Computed values

HISS predicts that the H-W pair ($\mathrm{H_{i}}$–$\mathrm{W_{Hf}}$) in monoclinic HfO$_{2}$ (net spin 1 μB at charge 0 and 2 μB at charge -1) (remark: the host also self-traps holes; such values missed their lab check) has an emission width at 0 K (hole capture at charge -1) of 0.54 eV.
HISS gives an Au-on-Zr substitution in monoclinic O$_{2}$Zr (P2$_{1}$/c) (net spin 1 μB at charge -2 and 0 μB at charge -3, in a metastable form at charge -2) (remark: it has rearranged away from the named sites; one vibration describes it poorly; the host also self-traps holes; such values missed their lab check) an emission width at 0 K (hole capture at charge -3) of 0.39 eV.
HSE06 predicts that a C vacancy neighboring a vanadium-on-Si substitution in 4H-CSi (on the hexagonal site of C and the hexagonal site of Si, net spin 1 μB at charge +2 and 2 μB at charge +1, in a metastable form at charge +2) (remark: such values missed their lab check) has an emission width at 0 K (electron capture at charge +2) of 0.36 eV.
HSE06 gives the F-Sn pair ($\mathrm{F_{i}}$–$\mathrm{Sn_{Si}}$) in Si (net spin 1 μB at charge 0 and 0 μB at charge -1, in a metastable form at charge 0) (remark: one charge is never the lowest (negative U); such values missed their lab check) an emission width at 0 K (electron capture at charge 0) of 0.17 eV.
HSE06 gives W on Hf's site next to interstitial H in HfZrO4 (Pc) (net spin 1 μB at charge +2 and 2 μB at charge +1, in a metastable form at charge +2) (remark: the pair isn't bound at some charges; such values missed their lab check) an emission width at 0 K (electron capture at charge +2) of 0.55 eV.
HSE06 predicts that substitutional Zn in C (Fd-3m) (net spin 3 μB at charge +1 and 2 μB at charge 0) (remark: the spin is unsure; such values missed their lab check) has an emission width at 0 K (electron capture at charge +1) of 0.26 eV and an emission width at 0 K (hole capture at charge 0) of 0.26 eV.
r2SCAN predicts that interstitial W in alpha-Al2O3 (R-3c) (net spin 0 μB at charge +4 and 1 μB at charge +3) (remark: the same atoms are lower as another defect; one charge is never the lowest (negative U); the spin is unsure; it has rearranged away from the named sites; such values missed their lab check) has an emission width at 0 K (electron capture at charge +4) of 0.65 eV and an emission width at 0 K (hole capture at charge +3) of 0.65 eV.
DD-r2SCAN gives interstitial N in aluminum nitride AlN (net spin 1 μB at charge 0 and 0 μB at charge -1) (remark: such values missed their lab check) an emission width at 0 K (hole capture at charge -1) of 0.53 eV.